Calculated properties

When an O atom (bonded to 2 In and 1 Zn; 3.98 Å from the defect) at interstitial H (charge +1; as a hydroxyl; nearest metals Zn at 2.4 Å, Ga at 2.5 Å, Zn at 2.5 Å, In at 2.9 Å and In at 3.1 Å) in amorphous In-Ga-Zn-O (In:Ga:Zn = 3:2:1) is calculated with LAK on r²SCAN geometries (remark: such values missed their lab check; a learned potential made the glass), the quadrupole coupling C_Q of ¹⁷O is 4.03 MHz.
When an O atom (bonded to 3 In and 1 Ga at 1.93 to 2.26 Å) in indium gallium oxide (amorphous, 2 In per 1 Ga) (defect-free, melt-quenched sample 4) is calculated with r²SCAN (remark: such values missed their lab check; a learned potential made the glass), the quadrupole coupling C_Q of ¹⁷O is -2.30 MHz and the field-gradient asymmetry η is 0.39.
When calcium-doped ZnS, hexagonal BN-like polymorph with planarity enforced, 25% cation-site doping (stress-free, Zn36Ca12S48 SQS supercell, one configuration) is calculated with r²SCAN+rVV10 (remark: not checked against measurements), the lattice constant a is 4.139 Å and the lattice constant c is 5.712 Å.
We ran rev-vdW-DF2 on the reaction Co(iPr-dad)2* → Co(CH3CH(CH3)NCHCNCH(CH3)CH3)(iPr-dad)* + H* on Co/Si-terminated CoSi(100) precovered with 20.5 Co per nm² (1.56 nm² cell, iPr-dad: 1,4-diisopropyl-1,4-diazabutadiene) (remark: this method missed its lab check on clean surfaces' barriers; the surface itself rearranges; DFT didn't follow the whole path; it binds differently on the clean surface) and found that its energy of the transition state less that on the clean surface, both relative to the gas is -2.63 eV.
When the ligand transfer F* + Al(C2H5)3 → C2H5* + AlF(C2H5)2, which hands C2H5 to a top In atom (originally bonded to 6 F) on InF3(01-12) (1.17 nm² slab cell) is calculated with RPBE//r²SCAN+rVV10 (remark: r2SCAN+rVV10 missed its lab check on barriers; a lower path may exist; the saddle may be that of another motion), the activation barrier (from the adsorbed state) is 0.40 eV, the transition-state energy (relative to the separated reactants) is -0.55 eV and the reverse barrier (from the adsorbed products) is 0.40 eV.
We ran ωB97X-D3(BJ) on gaseous IrCl(PF3)4 and found that its dipole moment is 3.21 D.
When RuF5 on the (0001) surface of ruthenium precovered with 11.8 fluorine atoms per nm² (slab cell with a surface area of 1.02 nm²) is calculated with rev-vdW-DF2 (remark: an adsorbed state may be short-lived), the net Bader charge on the adsorbate is -1.11 e, the work function change on adsorption is 0.43 eV and the highest harmonic wavenumber of the adsorbate is 636 cm-1.
When a Ga atom (bonded to 4 O; 2.88 Å from the defect) at interstitial H (charge -1; as H on metal; nearest metals Zn at 1.6 Å, Ga at 2.9 Å, Zn at 3.0 Å, Zn at 3.2 Å and Ga at 3.4 Å) in amorphous Ga-Zn oxide (Ga:Zn = 1:2) is calculated with HSE06 on r²SCAN geometries (remark: such values missed their lab check; a learned potential made the glass; usually not the lowest form at this charge), the quadrupole coupling C_Q of ⁷¹Ga is 18.0 MHz.
We ran ωB97X-D3(BJ) on the transition state of the gas-phase abstraction MoH2(EtCp)2 + CH3 → MoH2(cyclo[C(CH2CH2)CHCHCHCH])(EtCp) + CH4 (S = 1/2 pathway) and found that its magnitude of the imaginary frequency is 1855 cm-1, its total Hirshfeld charge on the first reactant's atoms is 0.03 e and its net spin population on the first reactant's atoms is 0.51.
When an O atom (bonded to 1 In and 3 Zn; 3.13 Å from the defect) at an O vacancy (charge 0; the missing O was bonded to 2 In and 1 Zn; nearest metals Zn at 1.2 Å, In at 1.9 Å, In at 2.1 Å, Zn at 3.2 Å and Zn at 3.4 Å) in indium zinc oxide (amorphous, 1 In per 3 Zn) is calculated with r²SCAN (remark: such values missed their lab check; a learned potential made the glass), the quadrupole coupling C_Q of ¹⁷O is 2.22 MHz and the field-gradient asymmetry η is 0.67.
We ran LAK with a full core hole on r²SCAN geometries on an O atom (neighbours In at 1.97 Å (which has 4 O), Zn at 2.01 Å (4 O), In at 2.07 Å (5 O)) in low-density amorphous InGaZnO4 (5.24 g/cm³) (sample 7, generated by quenching, no defect introduced, smeared by 1 eV, energy axis anchored to the peak position measured for ZnO) (remark: not checked against measurements; a learned potential made the glass) and found that its peak cross-section of the O K-edge absorption (1st of 4 peaks) is 0.68 Mb, its peak cross-section of the O K-edge absorption (2nd of 4 peaks) is 0.65 Mb, its peak cross-section of the O K-edge absorption (3rd of 4 peaks) is 0.73 Mb and its peak cross-section of the O K-edge absorption (4th of 4 peaks) is 0.45 Mb.
When a random distribution of Ir on the W sublattice of cubic W (space group No. 229) (c = 12.0/100 per lattice site) is calculated with LDA on PBEsol geometries, the density of states at the Fermi level is 0.67 states/(eV atom).
When Co on Ti's site in tetragonal SrTiO3 (space group I4/mcm) (net spin 3 μB at charge 0 and 4 μB at charge -1, in a metastable form at charge 0) is calculated with HSE (remark: depends on the cell's size; may include a distortion of the host itself; from an extrapolated curve; such barriers missed their lab check, and real ones can be far lower), the Marcus capture barrier (electron capture at charge 0) is 0.45 eV, the classical capture barrier from the configuration-coordinate curves (hole capture at charge -1) is 0.08 eV and the Marcus capture barrier (hole capture at charge -1) is 0.08 eV.
We ran DD-PBE0 on HSE06 geometries on nitrogen incorporated on the oxygen sublattice adjacent to a lithium interstitial defect (N(O)–Li(i)) in monoclinic HfO2 (space group No. 14) (charge +1, spin 1/2, on the O site with 3 Hf at a mean 2.08 Å, about C1 symmetry, nucleus: Hf with 6 O at 2.03 to 2.25 Å and 1 N at 2.22 Å, 2.22 Å from the atom with the most spin) (remark: this charge is never the stable one) and found that its net spin on the atom (in its Voronoi cell) is -0.003 electrons.
We ran HSE06 on r²SCAN geometries on substitutional Mg on the In site at the P-core 90° Shockley partial in cubic InP (space group No. 216) (Burgers vector 1/6⟨112⟩, line along ⟨110⟩, glide plane (111), core structure: glide set, with the double-period reconstruction, one defect per 16.7 Å of line) (remark: not checked against measurements) and found that its most stable charge state (at the core, Fermi level at mid-gap) is -1 e and its most stable charge state (in the bulk, Fermi level at mid-gap) is -1 e.
We ran HSE06 ΔSCF on r²SCAN+rVV10 geometries on a Cl atom (in AlCl2; bonded to Al; Cl-Al 2.08 Å) of reacted AlCl3 (split into AlCl2 (on F and O) and Cl (on Zn)) on fluorinated ZnO(10-10) (wurtzite) with F at 11.9 per nm² (surface coverage 0.75 nm⁻²) (remark: not checked against measurements; the surface is metastable, as it has a lower form; other products may be lower) and found that its core-level Cl 2p3/2 binding-energy shift (relative to Cl bonded to Al in gaseous AlCl3) is -1.20 eV.
When W substituting for Cu at the Σ5 (310)[001] symmetric tilt grain boundary in θ-CuAl2 (boundary loaded with 2.2 solute atoms per nm²) is calculated with r²SCAN + Landauer transport (remark: this method missed its lab check on pure metals' clean boundaries; may include another fault beside the boundary; the solute changed the boundary's structure; may not be converged), the specific resistance added to the clean boundary's is 0.704 fΩ m², the specific resistance is 1.21 fΩ m², the mean electron reflection probability is 52.7 % and the Landauer conductance per area is 0.4368 ×10¹⁵ S/m².
We ran rev-vdW-DF2 on atomic Cl on the TiN(100) surface (lowest-energy site at a coverage of 1.4 Cl/nm²) and found that its vibrational frequency of Cl in the fixed host (lowest of three modes) is 83 cm⁻¹, its vibrational frequency of Cl in the fixed host (middle of three modes) is 87 cm⁻¹ and its vibrational frequency of Cl in the fixed host (highest of three modes) is 256 cm⁻¹.
When an O atom (bonded to 2 In and 1 Ga; 3.94 Å from the defect) at interstitial H (charge +1; as a hydroxyl; nearest metals Ga at 2.2 Å, Zn at 2.4 Å, Ga at 2.7 Å, In at 2.8 Å and In at 2.9 Å) in amorphous In-Ga-Zn-O (In:Ga:Zn = 1:4:1) is calculated with HSE06 on r²SCAN geometries (remark: such values missed their lab check; a learned potential made the glass), the quadrupole coupling C_Q of ¹⁷O is 6.20 MHz.
When the removal of one surface atom as TaO2(g) on initially unpassivated cubic TaN(100) with oxygen adsorbed to an areal density of 20.8 atoms/nm² (0.77 nm² slab cell) is calculated with rev-vdW-DF2//r²SCAN+rVV10 (remark: not checked against measurements; a rebuilt layer, which a real surface needn't reach; an upper bound; r2SCAN+rVV10's magnetism here may be an artefact; the slab may be too thin; the starting surface has a lower form), the removal energy (at the easiest site found, with any ligands taken from the surface) is 8.84 eV.
When the Mo adatom on Si-terminated C11b MoSi2(101) (ideal cut, lowest-energy termination) is calculated with PBEsol + transition-state theory with r²SCAN vibrations (remark: the same calculation in r2SCAN missed its lab check on pure metals' adatoms; this ideal face wouldn't be stable in equilibrium), the log10 of the defect's own diffusion coefficient in cm²/s at 300 °C (along [010]) is -10.5.
When AsH3 adsorbed on the clean Ta(110) surface (coverage 0.81 per nm², reacted: split into As (on Ta) and 3 × H (on Ta), 3 As-H bonds opened) is calculated with vdW-DF2, the shortest bond from adsorbate As to surface Ta is 2.61 Å.
We ran PBE0-D3(BJ)/SMD//B3LYP-D4 on Ge–Ge bond cleavage by water in the Ge cluster model GeH2(GeH3)-GeH3 in the aqueous phase (direct pathway with no adduct intermediate, in pure water, 4 extra water molecules treated explicitly) (remark: this method missed its lab check) and found that its Gibbs energy of the reactant complex relative to the separated reactants (25 °C) is 20.5 kJ/mol, its Gibbs energy of the first transition state relative to the separated reactants (Ge-O forms, Ge-Ge breaks and 2 H transfers, 25 °C) is 165.8 kJ/mol, its Gibbs energy of the intermediate relative to the separated reactants (with the bond broken and a new group on the center, 25 °C) is 162.0 kJ/mol and its Gibbs energy of the product complex relative to the separated reactants (25 °C) is 50.5 kJ/mol.
When the reaction Ru(Cp)* → Ru(cyclo[CCHCHCHCH])* + H* on Al/Ru-terminated RuAl(110) is calculated with r²SCAN+rVV10//rev-vdW-DF2 (remark: the same calculation in rev-vdW-DF2 missed its lab check; the slab's lower magnetic state isn't used), the activation barrier from the adsorbed reactant is 0.97 eV.
We ran r²SCAN on Ga on Ge's site next to interstitial H in diamond-cubic Ge (space group Fd-3m) (at the measured lattice, charge 0, Cs but nearly C3v symmetry, atom: the defect's H, with 1 Ge and 1 Ga as neighbours) and found that its single-atom (Einstein) wavenumber (stiffest axis, with all other atoms held) is 2131 cm-1, its single-atom (Einstein) wavenumber (middle axis, with all other atoms held) is 269 cm-1 and its single-atom (Einstein) wavenumber (softest axis, with all other atoms held) is 263 cm-1.
We ran PBEsol ΔSCF on r²SCAN+rVV10 geometries on a surface Ga atom (bonded to 3 As, and to N of the adsorbate; 0.6 Å below the adsorbate-free surface's top heavy atom) beside intact adsorbed aniline on bare In0.5Ga0.5As(110) surface (surface coverage 0.69 nm⁻²) (remark: its lab check passed, but had no case like this; the alloy is an ordered stand-in) and found that its core-level Ga 2p3/2 binding-energy shift (relative to the substrate's own line) is 0.07 eV.
When an O atom (bonded to 1 S at 1.67 Å, 1 Al at 2.01 Å and 1 In at 2.06 Å; bonded to the added S; 1.7 Å into the amorphous InGaZnO4 from the interface) at an O vacancy with added S (charge +2; 1.6 Å into the amorphous InGaZnO4 from the interface) in a stack of Al2O3 on InGaZnO4 (both amorphous) is calculated with HSE06 ΔSCF (remark: atoms' shifts narrowly missed their lab check; one small model of the interface), the core-level O 1s binding-energy shift (relative to the same atom without the defect) is 3.32 eV.
We ran harmonic transition-state theory on optB88-vdW//rev-vdW-DF2 on dissociation of adsorbed SiCl2 into SiCl* and Cl* on Si-terminated Mo5Si3(110) (remark: the same calculation in rev-vdW-DF2 missed its lab check on barriers) and found that its log10 of the forward rate constant in s⁻¹ (200 °C) is 4.1, its log10 of the forward rate constant in s⁻¹ (300 °C) is 5.6, its log10 of the forward rate constant in s⁻¹ (400 °C) is 6.6, its log10 of the backward rate constant in s⁻¹ (300 °C, per site at unit coverages) is 3.2 and its log10 of the reaction probability per collision from the gas (300 °C) is 0.0.
We ran PBE0-D3(BJ)/SMD//B3LYP-D4 on water-induced Zr–O bond scission in aqueous ZrF3-OZr(OH)3 (a molecular model of ZrO2) (microsolvated by 3 additional waters, hydrolysis in pure water) (remark: this method missed its lab check; the metal has fewer neighbors than in many solids, so may react far more easily than its film; the metal may hold too few waters; ωB97M-V's barriers on metals are below measured ones; forms with a further bridge, which can be much lower, were left out) and found that its Gibbs energy barrier at 25 °C (largest rise from the reactants or any minimum reached first) is 44.5 kJ/mol and its log10 of the Eyring rate per bond in s⁻¹ (25 °C, in pure water) is 5.0.
We ran DD-PBE0 on HSE06 geometries on lithium incorporated on the gallium sublattice (LiGa) in monoclinic Ga2O3 (charge -1, spin 1/2, on the Ga site with 4 O at a mean 1.84 Å, about Cs symmetry, nucleus: Ga with 6 O at 1.93 to 2.10 Å, 2.01 Å from the atom with the most spin, mean of 2 alike) and found that its quadrupole coupling eQVzz/h of ⁶⁹Ga is 13.1 MHz and its net spin on the atom (in its Voronoi cell) is -0.007 electrons.
When a C atom (in C5HF6O2; bonded to 3 F and C; C-F 1.34 to 1.35 Å, C-C 1.56 Å) of reacted hexafluoroacetylacetone (enol) (split into C5HF6O2 (on Ga and N) and H (on N)) on bare GaN(10-10) surface (surface coverage 1.01 nm⁻²) is calculated with PBEsol ΔSCF on r²SCAN+rVV10 geometries (remark: its lab check passed, but had no case like this; other products may be lower), the core-level C 1s binding energy (from the vacuum level of the adsorbate-free surface, calibrated to one measured line) is 296.35 eV.
We ran PBEsol + Landauer transport on Co substituting for Si at the Σ9 (221)[1-10] symmetric tilt grain boundary of fluorite CoSi2 (boundary loaded with 0.79 solute atoms per nm²) (remark: the same calculation in r2SCAN missed its lab check on pure metals' clean boundaries; a lower, rearranged form isn't counted; what a magnetic solute adds depends strongly on the functional; the functionals differ on the solute's moment; may not be converged; its magnetic state is unsure) and found that its specific resistance of one spin channel alone (spin up) is 5.58 fΩ m² and its specific resistance of one spin channel alone (spin down) is 5.58 fΩ m².